| Crystal | Space group | System | Method | r²SCAN ΔE_ads(F) [eV] |
|---|---|---|---|---|
| hexagonal Nb₂SnB | No. 194 | (0001) facet | r2SCAN meta-GGA | -2.542 |
| Ti₂SnC MAX phase | - | (101̄0) facet, slab: large | r2SCAN meta-GGA | -1.78 |
| tetragonal Zr₁₂AgAl₃ | No. 123 | (001) facet | r2SCAN meta-GGA | -2.829 |
| tetragonal Hf₄TiC₅ | No. 87 | - | r2SCAN meta-GGA | -0.992 |
| orthorhombic Sm₂Ru | No. 62 | (001) facet | r2SCAN meta-GGA | -2.79 |
| cubic HfNb₃C₄ | No. 221 | (100) facet | r2SCAN meta-GGA | -1.652 |